Calculated properties

low-density amorphous structure of InGaZnO4 at 5.24 grams per cubic centimetre, Zn atom (bonded to 4 O; 2.51 Å from the defect) at interstitial H (charge -1; as H on metal; nearest metals In at 1.8 Å, Zn at 2.0 Å, Zn at 2.4 Å, Zn at 2.5 Å and In at 3.2 Å); HSE06 on r2SCAN geometries (remark: such values missed their lab check; a learned potential made the glass; usually not the lowest form at this charge); nuclear quadrupole coupling constant C_Q of ⁶⁷Zn: 16.2 MHz
a-In–Ga–Zn–O with cation ratio In:Ga:Zn = 5:1:3, Zn atom (bonded to 4 O; 3.30 Å from the defect) at an O vacancy holding one H (charge +1; as H on metal; the missing O was bonded to 2 In and 2 Zn; nearest metals Zn at 1.7 Å, In at 2.5 Å, In at 2.7 Å, Zn at 2.8 Å and Ga at 3.1 Å); LAK on r2SCAN geometries (remark: such values missed their lab check; a learned potential made the glass; includes a lasting rearrangement of the glass); nuclear quadrupole coupling constant C_Q of ⁶⁷Zn: -22.5 MHz
a-In–Ga–Zn–O with cation ratio In:Ga:Zn = 1:1:2, Zn atom (bonded to 4 O; 3.28 Å from the defect) at an O vacancy holding one H (charge -1; as H on metal; the missing O was bonded to 1 In and 2 Zn; nearest metals Zn at 1.9 Å, Zn at 2.3 Å, Zn at 2.9 Å, In at 2.9 Å and Zn at 3.3 Å); DFT-r2SCAN (remark: such values missed their lab check; a learned potential made the glass; it may ionize in a larger cell; metals trap two of the electrons, and in HSE06 such forms are almost never as stable as charge +1; includes a lasting rearrangement of the glass); nuclear quadrupole coupling constant C_Q of ⁶⁷Zn: 15.8 MHz; electric field gradient asymmetry parameter: 0.83
amorphous In-Ga-Zn oxide (In:Ga:Zn = 1:3:2), Zn atom (bonded to 5 O at 1.91 to 2.22 Å), defect-free, quenched sample 3; HSE06 on r2SCAN geometries (remark: such values missed their lab check; a learned potential made the glass); nuclear quadrupole coupling constant C_Q of ⁶⁷Zn: -17.2 MHz
a-In–Ga–Zn–O with cation ratio In:Ga:Zn = 4:2:3, Zn atom (bonded to 4 O at 1.93 to 2.11 Å), no defects, quench #6; DFT-r2SCAN (remark: such values missed their lab check; a learned potential made the glass); nuclear quadrupole coupling constant C_Q of ⁶⁷Zn: 24.3 MHz; electric field gradient asymmetry parameter: 0.87
a-In–Ga–Zn–O with cation ratio In:Ga:Zn = 1:1:4, Zn atom (bonded to 4 O at 1.92 to 2.05 Å), no defects, quench #2; LAK on r2SCAN geometries (remark: such values missed their lab check; a learned potential made the glass); nuclear quadrupole coupling constant C_Q of ⁶⁷Zn: -18.1 MHz
a-In–Ga–Zn–O with cation ratio In:Ga:Zn = 1:3:6, Zn atom (bonded to 5 O; 3.79 Å from the defect) at an O vacancy (charge 0; the missing O was bonded to 1 Ga and 2 Zn; nearest metals Zn at 1.6 Å, Ga at 1.6 Å, Zn at 2.2 Å, Zn at 2.6 Å and Ga at 3.3 Å); LAK on r2SCAN geometries (remark: such values missed their lab check; a learned potential made the glass); nuclear quadrupole coupling constant C_Q of ⁶⁷Zn: -5.6 MHz
a-In–Ga–Zn–O with cation ratio In:Ga:Zn = 3:1:1, Zn atom (bonded to 4 O; to 5 O without the defect; 2.07 Å from the defect) at an O vacancy holding one H (charge +1; as H on metal; the missing O was bonded to 1 In and 3 Zn; nearest metals Zn at 2.0 Å, Zn at 2.1 Å, Zn at 2.4 Å, In at 2.5 Å and In at 3.0 Å); HSE06 on r2SCAN geometries (remark: such values missed their lab check; a learned potential made the glass); nuclear quadrupole coupling constant C_Q of ⁶⁷Zn: -19.4 MHz
a-In–Ga–Zn–O with cation ratio In:Ga:Zn = 1:2:1, Zn atom (bonded to 5 O; 3.66 Å from the defect) at an O vacancy holding one H (charge -1; as H on metal; the missing O was bonded to 2 In and 1 Ga; nearest metals Ga at 1.6 Å, In at 1.9 Å, In at 2.3 Å, In at 3.2 Å and Zn at 3.3 Å); LAK on r2SCAN geometries (remark: such values missed their lab check; a learned potential made the glass; metals trap two of the electrons, and in HSE06 such forms are almost never as stable as charge +1); nuclear quadrupole coupling constant C_Q of ⁶⁷Zn: -26.3 MHz
amorphous In-Ga-Zn oxide (In:Ga:Zn = 2:1:1), Zn atom (bonded to 5 O; 3.73 Å from the defect) at an O vacancy (charge +2; the missing O was bonded to 2 Ga and 1 Zn; nearest metals Zn at 2.0 Å, Ga at 2.2 Å, Ga at 2.3 Å, Ga at 2.5 Å and Ga at 3.3 Å); DFT-r2SCAN (remark: such values missed their lab check; a learned potential made the glass); nuclear quadrupole coupling constant C_Q of ⁶⁷Zn: -21.3 MHz; electric field gradient asymmetry parameter: 0.47
amorphous In-Zn mixed oxide with a molar In-to-Zn ratio of 1:2, Zn atom (bonded to 4 O at 1.90 to 2.05 Å), no defects, quench #2; r2SCAN with semicore states (remark: such values missed their lab check; a learned potential made the glass); nuclear quadrupole coupling constant C_Q of ⁶⁷Zn: -22.4 MHz
amorphous In-Zn mixed oxide with a molar In-to-Zn ratio of 1:3, Zn atom (bonded to 5 O; 3.01 Å from the defect) at interstitial H (charge -1; as H on metal; nearest metals Zn at 1.7 Å, Zn at 1.8 Å, Zn at 2.5 Å, Zn at 2.6 Å and Zn at 3.0 Å); LAK on r2SCAN geometries (remark: such values missed their lab check; a learned potential made the glass; usually not the lowest form at this charge; includes a lasting rearrangement of the glass); nuclear quadrupole coupling constant C_Q of ⁶⁷Zn: 21.8 MHz